Compound; Symmetry; System; Functional; Density of states within about 0.4 eV of the Fermi level [states/eV per atom]
ZnNbF6; #149; neutral O at an interstitial site, 24-atom simulation cell; DFT-PBEsol; 0.585